wurtzite GaN, F_i, charge 0, spin 1/2, about Cs symmetry, nucleus: Ga with 4 N at 1.88 to 1.95 Å, 1.88 Å from the atom with the most spin
functional: DD-PBE0 on HSE06 geometries
remark: this charge is never the stable one
nuclear quadrupole coupling constant (NQCC) of gallium-69: 18.2 MHz
integrated spin magnetization in the atom's Voronoi volume: -0.003 electrons